Simulation summary

With HSE06 on r2SCAN+rVV10 geometries, we obtain for rock salt-type AlN:Be,Hf (25% Be, 25% Hf, relative to all cations) (cell and ions relaxed to zero stress, single Al24Be12Hf12N48 SQS cell) (remark: not checked against measurements) a valence band offset relative to the wurtzite phase (anion-aligned) of 0.21 eV and an E_CBM − E_CBM(wurtzite), aligned at the anions of -0.39 eV.

Calculations on rock salt Zn0.67Mg0.33O with Se on 8.33% of the anion sites (cell and ions relaxed to zero stress, single Zn32Mg16O44Se4 SQS cell) with HSE06 on r2SCAN+rVV10 geometries (remark: not checked against measurements) yield a valence band offset relative to the wurtzite phase (anion-aligned) of 0.59 eV and an E_CBM − E_CBM(wurtzite), aligned at the anions of 0.35 eV.

Calculations on rock salt-type GaN:Be,Zr (8.33% Be, 8.33% Zr, relative to all cations) (cell and ions relaxed to zero stress, single Ga40Be4Zr4N48 SQS cell) with HSE06 on r2SCAN+rVV10 geometries (remark: not checked against measurements) yield a valence band offset relative to the wurtzite phase (anion-aligned) of 0.05 eV and an E_CBM − E_CBM(wurtzite), aligned at the anions of -0.65 eV.

Calculations on rock salt-type GaN:Zn,Ge (16.7% Zn, 16.7% Ge, relative to all cations) (cell and ions relaxed to zero stress, single Ga32Zn8Ge8N48 SQS cell) with HSE06 on r2SCAN+rVV10 geometries (remark: not checked against measurements) yield a valence band offset relative to the wurtzite phase (anion-aligned) of -0.19 eV and an E_CBM − E_CBM(wurtzite), aligned at the anions of -0.96 eV.

With HSE06 on r2SCAN+rVV10 geometries, we obtain for rs-ZnO doped with 8.33 cat.% Li and compensated by V_O on 4.17% of the O sites (cell and ions relaxed to zero stress, single Zn44Li4O46 SQS cell) (remark: not checked against measurements) a valence band offset relative to the wurtzite phase (anion-aligned) of 0.09 eV and an E_CBM − E_CBM(wurtzite), aligned at the anions of -0.05 eV.

With HSE06 on r2SCAN+rVV10 geometries, we obtain for (Ga, Gd) co-doped layered hexagonal AlN with 16.7% Ga and 16.7% Gd on the cation sites, layers held flat (cell and ions relaxed to zero stress, single Al32Ga8Gd8N48 SQS cell) (remark: not checked against measurements; 4f levels left out) a valence band offset relative to the wurtzite phase (anion-aligned) of 0.85 eV and an E_CBM − E_CBM(wurtzite), aligned at the anions of -0.15 eV.

With HSE06 on r2SCAN+rVV10 geometries, we obtain for rock salt-type AlN:B,Gd (4.17% B, 4.17% Gd, relative to all cations) (cell and ions relaxed to zero stress, single Al44B2Gd2N48 SQS cell) (remark: not checked against measurements; 4f levels left out) a valence band offset relative to the wurtzite phase (anion-aligned) of 0.82 eV and an E_CBM − E_CBM(wurtzite), aligned at the anions of 0.10 eV.

Calculations on rock salt-type GaN:Sr,Sn (4.17% Sr, 4.17% Sn, relative to all cations) (cell and ions relaxed to zero stress, single Ga44Sr2Sn2N48 SQS cell) with HSE06 on r2SCAN+rVV10 geometries (remark: not checked against measurements) yield a valence band offset relative to the wurtzite phase (anion-aligned) of 0.03 eV and an E_CBM − E_CBM(wurtzite), aligned at the anions of -1.10 eV.

With HSE06 on r2SCAN+rVV10 geometries, we obtain for zinc blende GaN with Li on 12.5% of the cation sites and Ta on 12.5% of the cation sites (stress-free, one quasi-random Ga36Li6Ta6N48 cell) (remark: not checked against measurements) a valence band offset relative to the wurtzite phase (anion-aligned) of -0.37 eV and an E_CBM − E_CBM(wurtzite), aligned at the anions of 0.26 eV.

Calculations on rock salt-type ZnO:Li,Al (25% Li, 25% Al, relative to all cations) (cell and ions relaxed to zero stress, single Zn24Li12Al12O48 SQS cell) with HSE06 on r2SCAN+rVV10 geometries (remark: not checked against measurements) yield a valence band offset relative to the wurtzite phase (anion-aligned) of -0.47 eV and an E_CBM − E_CBM(wurtzite), aligned at the anions of 0.91 eV.

Calculations on rs-ZnO doped with 4.17 cat.% Na and compensated by V_O on 2.08% of the O sites (cell and ions relaxed to zero stress, single Zn46Na2O47 SQS cell) with HSE06 on r2SCAN+rVV10 geometries (remark: not checked against measurements) yield a valence band offset relative to the wurtzite phase (anion-aligned) of 0.06 eV and an E_CBM − E_CBM(wurtzite), aligned at the anions of 0.02 eV.

With HSE06 on r2SCAN+rVV10 geometries, we obtain for rock salt-type GaN:Cr (8.33% of cations) (cell and ions relaxed to zero stress, single Ga44Cr4N48 SQS cell) (remark: not checked against measurements; an electronic state is unsure) a valence band offset relative to the wurtzite phase (anion-aligned) of -1.20 eV and an E_CBM − E_CBM(wurtzite), aligned at the anions of -1.00 eV.